First-principles data

GaN (P63mc), ordered alloy with Be on 1 of 8 Ga sites, wurtzite structure, neutral Ga7BeN8 cell of symmetry P3m1, in tension along [0001], other stresses relaxed by DFT-r2SCAN → distance between the Be-N neighbours that the load stretches most (at 9.4% tensile strain) 2.223 Å, distance between the Be-N neighbours that the load stretches most (at 9.7% tensile strain) 2.355 Å, distance between the Be-N neighbours that the load stretches most (at 10% tensile strain) 2.740 Å, distance between the Be-N neighbours that the load stretches most (at 12.5% tensile strain) 3.058 Å